Simulation summary

Q: What does r2SCAN + harmonic transition-state theory give for a regular Al-O bond near the interface of Al2O3 on In0.5Ga0.5As(110) (1.8 Å into the amorphous Al2O3 from interface 1, the upper (110) face of In0.5Ga0.5As against Al2O3, total charge 0, reaction: Al-O + H2 → Al-H + H-O) (remark: one path at one site in one model; may include a change elsewhere in the stack; only H's modes are counted, with one too many at the saddle; no tunnelling; not checked against measurements)?
A: The forward kinetic isotope effect, kH/kD, at 125 °C is 1.2 and the forward kinetic isotope effect, kH/kD, at 400 °C is 1.3.

Q: What does r2SCAN + harmonic transition-state theory give for a regular Al-O bond near the Al2O3/4H-SiC(0001) interface (1.3 Å into the amorphous Al2O3 from interface 1, the Si face, (0001), of 4H-SiC against Al2O3, total charge 0, reaction: Al-O + H2 → Al-H + H-O) (remark: one path at one site in one model; the bonds that change differ from those named; only H's modes are counted; no tunnelling; not checked against measurements)?
A: The forward kinetic isotope effect, kH/kD, at 125 °C is 3.2, the forward kinetic isotope effect, kH/kD, at 400 °C is 2.4, the reverse H/D kinetic isotope effect at 125 °C is 4.1 and the reverse H/D kinetic isotope effect at 400 °C is 2.5.

Q: What does r2SCAN + harmonic transition-state theory give for an O vacancy near the interface of SiO2 on a Si0.5Ge0.5(001) layer strained to the Si lattice (5.7 Å into the amorphous SiO2 from interface 1, total charge 0, reaction: Si-Si + HF → Si-F + H-Si) (remark: one path at one site in one model; the reactants have a lower arrangement; only H's modes are counted; no tunnelling; not checked against measurements)?
A: The forward kinetic isotope effect, kH/kD, at 125 °C is 4.0 and the forward kinetic isotope effect, kH/kD, at 400 °C is 2.4.

Q: What does r2SCAN + harmonic transition-state theory give for a Ge dangling bond back-bonded to three Ge atoms near the GeO2/Ge(110) interface (0.9 Å into the Ge from interface 1, total charge 0, reaction: Ge• + H2 → Ge-H + H) (remark: one path at one site in one model; the released atom ends up bonded, not free; may include a change elsewhere in the stack; only H's modes are counted; no tunnelling; not checked against measurements)?
A: The forward kinetic isotope effect, kH/kD, at 125 °C is 4.2, the forward kinetic isotope effect, kH/kD, at 400 °C is 2.8, the reverse H/D kinetic isotope effect at 125 °C is 3.2 and the reverse H/D kinetic isotope effect at 400 °C is 2.1.